When HfTiRuN3 (P3m1, no. 156) is calculated with PET-OMAD-S (machine-learned potential), the lowest optical-branch frequency at the BZ center (negative for an imaginary mode) is 112.4 cm⁻¹.
When Pt2BeGa (Fm-3m, no. 225) is calculated with SevenNet-0 (machine-learned potential), the lowest optical-branch frequency at the BZ center (negative for an imaginary mode) is -155.9 cm⁻¹.
We ran PET-OMat-S (machine-learned potential) on SnZnSe2 (R-3m) and found that its lowest optical-branch frequency at the BZ center (negative for an imaginary mode) is -51.04 cm⁻¹.
When SiO2 (silicon(IV) oxide) (Imma, no. 74) (-0.8% biaxial strain in the (100) plane) is calculated with DFT-PBE, the lowest optical-branch frequency at the BZ center (negative for an imaginary mode) is -80.09 cm⁻¹.
When NaH2PO3Te (Cm, no. 8) is calculated with DFT-PBEsol, the lowest optical-branch frequency at the BZ center (negative for an imaginary mode) is 63.35 cm⁻¹, the one-third of the trace of the high-frequency dielectric tensor is 3.492 and the directionally averaged long-wavelength refractive index is 1.869.
We ran PBE+D3(BJ) on In2Ga2AsSb3 (R3m, no. 160) and found that its lowest optical-branch frequency at the BZ center (negative for an imaginary mode) is 30.70 cm⁻¹.
We ran PET-OMat-S (machine-learned potential) on Sn3Si5 (Pm, no. 6) and found that its lowest optical-branch frequency at the BZ center (negative for an imaginary mode) is 12.29 cm⁻¹.
We ran PBEsol+D3(BJ) on corundum-type In2O3 (R-3c) and found that its lowest optical-branch frequency at the BZ center (negative for an imaginary mode) is 121.2 cm⁻¹.
We ran PET-OMat-S (machine-learned potential) on Ti3C2F (P-4m2) and found that its lowest optical-branch frequency at the BZ center (negative for an imaginary mode) is 94.48 cm⁻¹.
When VW2N3 (P-6m2) is calculated with DFT-PBE, the lowest optical-branch frequency at the BZ center (negative for an imaginary mode) is 100.6 cm⁻¹.
We ran PET-OMat-S (machine-learned potential) on Na4VO4 (I-4, no. 82) and found that its lowest optical-branch frequency at the BZ center (negative for an imaginary mode) is 123.8 cm⁻¹.
When Ga4P2AsSb (R3m, no. 160) is calculated with MACE-MPA-0+D3(BJ) (machine-learned potential), the lowest optical-branch frequency at the BZ center (negative for an imaginary mode) is 43.26 cm⁻¹.
We ran PET-MAD-S 1.6 (machine-learned potential) on Ga3PAs2 (P3m1) (+0.5% biaxial strain in the (0001) plane) and found that its lowest optical-branch frequency at the BZ center (negative for an imaginary mode) is 58.68 cm⁻¹.
We ran PBEsol+D3(BJ) on elpasolite Cs2LiLaCl6 (Fm-3m) (at 2 GPa) and found that its lowest optical-branch frequency at the BZ center (negative for an imaginary mode) is 19.39 cm⁻¹.
We ran DFT-PBEsol on a 2D slab of SnPtSe4 (+0.5% biaxial strain in its plane) and found that its lowest optical-branch frequency at the BZ center (negative for an imaginary mode) is 78.08 cm⁻¹.
When SnGeO4 (Cmmm, no. 65) (+1% biaxial strain in the (001) plane, other dimensions held) is calculated with PET-MAD-S 1.6 (machine-learned potential), the lowest optical-branch frequency at the BZ center (negative for an imaginary mode) is 146.0 cm⁻¹.
When HgZn2SeTe2 (P3m1, no. 156) (-1.2% biaxial strain in the (0001) plane) is calculated with Stillinger-Weber (force field), the lowest optical-branch frequency at the BZ center (negative for an imaginary mode) is 41.74 cm⁻¹.
When B3N2P (Imm2, no. 44) is calculated with MACE-MPA-0 (machine-learned potential), the lowest optical-branch frequency at the BZ center (negative for an imaginary mode) is 273.4 cm⁻¹.
We ran SevenNet-0 (machine-learned potential) on InScO3 (R32, no. 155) and found that its lowest optical-branch frequency at the BZ center (negative for an imaginary mode) is 146.7 cm⁻¹.
We ran PBE+D3(BJ) on BiSbSeTe2 (R3m) (at 3 GPa) and found that its lowest optical-branch frequency at the BZ center (negative for an imaginary mode) is 51.37 cm⁻¹.
We ran DFT-PBEsol on SiGeO4 (I4_1md, no. 109) (+2% uniaxial strain along [001], other dimensions held) and found that its lowest optical-branch frequency at the BZ center (negative for an imaginary mode) is 193.3 cm⁻¹.
When Zn8S3Se3Te2 (P3m1, no. 156) is calculated with DFT (LDA), the lowest optical-branch frequency at the BZ center (negative for an imaginary mode) is 24.64 cm⁻¹.
We ran DFT-r2SCAN on Ge3Si5 (Amm2) (+4.5% biaxial strain in the (001) plane, other dimensions held) and found that its lowest optical-branch frequency at the BZ center (negative for an imaginary mode) is 90.93 cm⁻¹.
When L12 ScGa3 (Pm-3m, no. 221) is calculated with DFT (LDA), the lowest optical-branch frequency at the BZ center (negative for an imaginary mode) is 138.4 cm⁻¹.
We ran RPBE on C15 SrRh2 and found that its lowest optical-branch frequency at the BZ center (negative for an imaginary mode) is 74.35 cm⁻¹.
When ScAlN2 (R-3m, no. 166) is calculated with PW91, the lowest optical-branch frequency at the BZ center (negative for an imaginary mode) is 204.0 cm⁻¹.
We ran PBE+D3 on Al4TeSeS2 (P3m1, no. 156) (+1.5% biaxial strain in the (0001) plane) and found that its lowest optical-branch frequency at the BZ center (negative for an imaginary mode) is 24.05 cm⁻¹.
We ran rigid-ion Morse (force field) on cubic BaZrO3 (Pm-3m) (+1.2% biaxial strain in the (110) plane) and found that its lowest optical-branch frequency at the BZ center (negative for an imaginary mode) is 125.7 cm⁻¹.
We ran SevenNet-0+D3(BJ) (machine-learned potential) on Cu2BiSbO4 (P2_1/m, no. 11) and found that its lowest optical-branch frequency at the BZ center (negative for an imaginary mode) is -33.72 cm⁻¹.
When GeCSi10 (Cm, no. 8) (+3.38% shear strain between [010] and [001]) is calculated with GFN1-xTB (tight binding), the lowest optical-branch frequency at the BZ center (negative for an imaginary mode) is 38.15 cm⁻¹.
We ran DFT-PBE on LaAlO3 (I4/mcm) (+3% biaxial strain in the (001) plane, other dimensions held) and found that its lowest optical-branch frequency at the BZ center (negative for an imaginary mode) is -83.80 cm⁻¹, its one-third of the trace of the high-frequency dielectric tensor is 4.708, its directionally averaged long-wavelength refractive index is 2.170 and its birefringence Δn (ne − no) is 0.033. Measurements on unstrained LaAlO3 (R-3c) find a refractive index of 2 (single crystal, at 611 nm). Measurements on unstrained LaAlO3 (phase not stated) find an electronic permittivity of 4.
When MnFeCo3Pd3 (P4mm, no. 99) is calculated with PET-OMat-S (machine-learned potential), the lowest optical-branch frequency at the BZ center (negative for an imaginary mode) is 109.7 cm⁻¹.